PtCu4Au5 (P4/mmm) by DFT-r2SCAN => colour CIELAB (L*) 84, colour CIELAB (a*) 0.00, colour CIELAB (b*) 10, colour CIELAB (C*) 10
orthorhombic Ni4Ba3Ge4 (Immm, No. 71) by DFT-r2SCAN => colour CIELAB (L*) 75, colour CIELAB (a*) 0.00, colour CIELAB (b*) 10, colour CIELAB (C*) 10
AcPt2Si2 (P4/nmm) by DFT-r2SCAN => colour CIELAB (L*) 73, colour CIELAB (a*) 2, colour CIELAB (b*) 13, colour CIELAB (C*) 14
LaAgAu2Al2 (P-3m1) by DFT-r2SCAN => colour CIELAB (L*) 77, colour CIELAB (a*) 4, colour CIELAB (b*) 4, colour CIELAB (C*) 6
rhombohedral ZnRh2Ca3 (R-3c, No. 167) by DFT-r2SCAN => colour CIELAB (L*) 76, colour CIELAB (a*) -1, colour CIELAB (b*) 4, colour CIELAB (C*) 4
tetragonal Ta3Ca2Na2O10 (I4/mmm, No. 139) by DFT-r2SCAN => colour CIELAB (L*) 30, colour CIELAB (a*) -3, colour CIELAB (b*) -7, colour CIELAB (C*) 7
orthorhombic Bi4Ti (Ibam, No. 72) by r²SCAN+rVV10 => colour CIELAB (L*) 82, colour CIELAB (a*) 0.00, colour CIELAB (b*) 2, colour CIELAB (C*) 2
cubic MnMoV2 (Fm-3m, No. 225) by DFT-r2SCAN => colour CIELAB (L*) 78, colour CIELAB (a*) 3, colour CIELAB (b*) -5, colour CIELAB (C*) 6